According to HSE06-D3(BJ)//r2SCAN+rVV10, the reaction N-[C2H6ClSi]* + MoCl5 → N-MoCl4* + [C2H6ClSi]Cl at a full inhibitor layer of dichlorodimethylsilane (bound by SiMe2Cl2 + H* → SiC2H6Cl* + HCl; 2.6 per nm²) on a-Si3N4 surface bearing 4.3 NH2 groups and 4.3 NH groups per nm² (1.16 nm² cell) (remark: not checked against measurements; from a constrained structure, not a true saddle; its edge-sharing tetrahedra may be unusually reactive; its electronic state is in doubt; one patch of a glass that a learned potential made; the slab has a lower form) has an activation barrier (from the adsorbed state) of 3.46 eV. At the r2SCAN level, the C-C pair (interstitial C) in CuAl2 [I4/mcm] (θ phase structure, 96-site supercell) (remark: not checked against measurements) shows a binding energy (of the most stable configuration found, positive if they attract) of 0.517 eV. At the PBE0-D3(BJ)//ωB97X-D3(BJ) level, the pre-reactive complex in the gas-phase reaction of WF6 with Si(OSiH3)3 to give WF5 and SiF(OSiH3)3 (doublet; second reactant: a molecular model of an E′ centre, which is a threefold Si with an unpaired electron; surface modeled: silica) (remark: not checked against measurements; strong spin-orbit coupling is left out) shows an enthalpy at 298 K relative to the separated reactants of -14.4 kJ/mol. According to r2SCAN+rVV10, Y-doped polar orthorhombic ZrO2 (Pca2₁) with Y on 6.25% of cation sites and charge-compensating vacancies on 1.56% of O sites ((111) film at +2% biaxial strain, one quasi-random Zr30Y2O63 cell) (remark: not checked against measurements) has a lattice constant a of 5.319 Å, a lattice constant b of 5.119 Å and a lattice constant c of 5.144 Å. According to HSE06-D3(BJ)//r2SCAN+rVV10, the etch step (*Si)SiH3 + *Ge-H → *Si + *Ge + SiH4(g) (SiH4 leaving, with a neighbour's H; once the site has reacted with 2 H2) on (100) surface of Si0.5Ge0.5 in the 2×1 reconstruction with one H at each end of every dimer (at the Si that starts bonded to H at 1.48, H at 1.48, H at 1.49 and Si at 2.35 Å, whose 2.35 Å bond breaks, 1.22 nm² cell) (remark: not checked against measurements; may include the relief of strain in an etched pit; one random arrangement of the alloy) has a reaction energy (to the adsorbed products, before desorption) of 1.28 eV. At the PBEsol ΔSCF on r2SCAN geometries level, an Al atom (bonded to 4 O at 1.74 to 1.82 Å; 3.0 Å into the amorphous Al2O3 from the electrode's outer plane) in a stack of TaN(001)/amorphous Al2O3/TaN(001) with an excess of 4.8 O atoms nm⁻² (remark: atoms' shifts narrowly missed their lab check; one small model of the interface; the stack has a lower, rebuilt form; the shift's zero is unsure by a few tenths of an eV; the frozen core made Al's shifts 12% off in test molecules) shows a core-level Al 2p binding-energy shift (relative to the mean line 3 to 5.5 Å from the metal in the amorphous Al2O3) of 0.18 eV, an initial-state part of the Al 2p shift (relative to the mean line 3 to 5.5 Å from the metal in the amorphous Al2O3) of 0.34 eV and a final-state (screening) part of the Al 2p shift (relative to the mean line 3 to 5.5 Å from the metal in the amorphous Al2O3) of -0.16 eV. According to RPBE//rev-vdW-DF2, the surface reaction CH2NH(ads) → CHNH(ads) + H(ads) on ScSi(010) with mixed Sc/Si termination (c < a < b) has an activation barrier from the adsorbed reactant of 0.79 eV and an energy of the transition state relative to the gas-phase reactant of -0.36 eV. At the r2SCAN on HSE06 geometries level, a zinc antisite on the gallium site (Zn_Ga) in ZnGaInO4 [P2/m] (Ga and Zn ordered in rows, charge +1, spin 1, about Cs symmetry, nucleus: In with 6 O at 2.15 to 2.23 Å, 4.66 Å from the atom with the most spin) (remark: a mean over unlike nuclei or directions) shows a quadrupole coupling eQVzz/h of ¹¹⁵In of 173 MHz and a net spin on the atom (in its Voronoi cell) of -0.001 electrons. According to HSE06, wurtzite Al0.83Sc0.17N with 12.5% In on the cation sublattice (stress-free, one quasi-random Al34Sc8In6N48 cell) has a static permittivity perpendicular to c (at fixed strain) of 8.91 and a static permittivity along c (at fixed strain) of 11.08. According to rev-vdW-DF2, an ordered monolayer of the phosphonic acid C4H11O3P (R-PO(OH)2 → RPO3H* + H*, R = butyl, H* on a surface anion) on pristine α-Al2O3(0001) (remark: not checked against measurements; a small difference, which magnifies errors; at one density or more, protons moved, so the layer isn't quite the equation's product; at one density or more, includes a rearrangement of the surface) has a reaction energy per added molecule (on going from 2.56 to 3.41 per nm², negative if favourable) of -1.6 eV and a reaction energy per added molecule (on going from 3.41 to 5.11 per nm², negative if favourable) of -3.3 eV. According to ωB97X-D3(BJ), an intermediate of the gas-phase reaction Al(CH3CH(CH3)O)(CH3)2 + HOSiH2OSiH2OH → Al(OSiH2OSiH2OH)(CH3CH(CH3)O)(CH3) + CH4 (singlet, whose only reacting bonds are the old H-O and the new Al-O and the new H-C; path: direct proton transfer from the second OH; second reactant: a molecular model of a pair of neighbouring silanols; surface modeled: silica) has a Al-C distance (bond that the reaction breaks) of 3.45 Å, a Al-C Mayer bond order (bond that the reaction breaks) of 0.06, a H-O distance (shorter bond that the reaction breaks) of 0.97 Å, a H-O Mayer bond order (shorter bond that the reaction breaks) of 0.87, a H-O distance (longer bond that the reaction breaks) of 2.66 Å and a H-O Mayer bond order (longer bond that the reaction breaks) of 0.00. According to rev-vdW-DF2, Hf_ad on free-standing ML 2H-MoSe2 (remark: such values missed their lab check) has a transition level above valence band (+2/+1) of -0.25 eV, a transition level below conduction band (+2/+1) of 1.75 eV and a transition level relative to the vacuum level (+2/+1) of -5.79 eV. At the RPA@PBEsol//r2SCAN+rVV10 level, MoF6 adsorbed on chlorinated monoclinic HfO2(-111), with 2.3 terminal Cl and 6.9 bridging Cl per nm² (coverage 0.76 per nm², intact) (remark: not checked against measurements) shows an adsorption energy (negative if bound) of -0.25 eV. According to r2SCAN+rVV10, a freestanding (001)-oriented rutile SnO2 (P42/mnm) film 5 cation layers thick (bare) (remark: not checked against measurements) has a mean bond length of O bound to 2 cations (at the surface) of 2.05 Å and a mean Bader charge of O bound to 2 cations (at the surface) of -1.16 e. According to transition-state theory on r2SCAN+rVV10, the reaction Si-O + CH3OH → Si-OCH3 + H-O of one molecule with one Si-O bond in OSG (SiCOH) with two methyl groups per three Si atoms (modeled as Si27C18O45H54) (at one 1.62 Å bond picked as typical, with the attacked Si bonded to 4 O, and the leaving O to 2 Si at an angle of 139° to the bond) (remark: not checked against measurements; the glass is a bond-switching model; no tunnelling or back reaction) has a log10 of the prefactor in s⁻¹ (including the zero-point term, 900 °C) of 12.0. According to PBEsol on r2SCAN+rVV10 geometries, a free-standing (111) slab of polar orthorhombic (Pca21) ZrO2 with 5 cation layers (polar axis c, with 1 HCl taken up on each face per 46 Å² cell) (remark: not checked against measurements) has an energy of the crystal that it was cut from relative to the bulk monoclinic (P21/c) phase of 52.3 meV per cation. According to optB88-vdW//r2SCAN+rVV10, the reaction BuSH → SH* + C4H9* (BuSH = butanethiol) on clean (100) surface of copper (1.01 nm² cell) (remark: r2SCAN+rVV10 missed its lab check on barriers) has an activation barrier (from the adsorbed state) of 1.00 eV and a transition-state energy (relative to the separated reactants) of -0.09 eV. At the r2SCAN with HSE06 band edges level, Ni on Al's site in wurtzite AlN [P63mc] (in the growth that favours it most, with chemical potentials relative to the elements of 0 eV for Ni and -2.23 eV for Al) (remark: not checked against measurements) shows a formation energy with Fermi level at valence band top (charge +2) of 1.92 eV, a formation energy with Fermi level at valence band top (charge +1) of 2.00 eV, a formation energy with Fermi level at valence band top (charge 0) of 2.75 eV, a formation energy with Fermi level at valence band top (charge -1) of 5.41 eV, a formation energy with Fermi level at valence band top (charge -2) of 10.19 eV and a formation energy with Fermi level in mid gap of 2.61 eV. At the scalar-relativistic ωB97M-V level, the antimony–lutetium neutral-atom pair in isolation (lowest electronic state found, head-on collision, by centre-of-mass energy) (remark: not checked against measurements) shows a distance of closest approach (at 1000 eV) of 0.735 Å and a distance of closest approach (at 3000 eV) of 0.541 Å. According to LAK on r2SCAN geometries, a Ga atom (bonded to 4 O; 3.31 Å from the defect) at an O vacancy holding one H (charge -1; as H on metal; the missing O was bonded to 3 Ga; nearest metals Ga at 1.9 Å, Ga at 1.9 Å, Ga at 2.3 Å, Zn at 3.2 Å and Ga at 3.3 Å) in amorphous gallium zinc oxide with an atomic Ga:Zn ratio of 2:1 (remark: such values missed their lab check; a learned potential made the glass; metals trap two of the electrons, and in HSE06 such forms are almost never as stable as charge +1) has a quadrupole coupling C_Q of ⁷¹Ga of -13.1 MHz. At the ωB97M-V//ωB97X-D3(BJ) level, the gas-phase dissociation WCp(CO)(NO)⁺ → WCp(NO) + CO⁺ (remark: not checked against measurements; the double hybrid and the other functionals disagree; a ground state's spin is unsure; spin-contaminated) shows a dissociation energy at 0 K of 9.51 eV. At the rev-vdW-DF2 level, adsorbed CH3C on the Si/Ti-terminated (0001) surface of Ti5Si3 (1.44 nm² cell) (remark: not checked against measurements) shows a mean formation energy per adsorbate (4.2 per nm², against CH4(g) and H2(g)) of 1.19 eV. At the r2SCAN+rVV10 on rev-vdW-DF2 geometries level, one Cu atom on free-standing monolayer 1H-TaS2 with one S vacancy in the upper face (remark: this method missed its lab check; noisy, as this method makes the sheet falsely magnetic) shows a binding energy (at its deepest site, against the free atom, positive if bound) of 3.28 eV, an energy relative to the free atom (at the transition state for passing through) of -0.67 eV, an energy relative to an adatom on the pristine sheet (at its deepest site) of -0.04 eV and an energy relative to an adatom on the pristine sheet (at the transition state for passing through) of 2.57 eV. According to PBE0-D3(BJ), gaseous Si(iBu)F3 has a Si-C distance (centre to ligand) of 1.836 Å, a Si-F distance (centre to ligand) of 1.581 Å, an intrinsic atomic orbital charge on the central Si of 1.92 e and a Bader charge on the central Si of 3.20 e.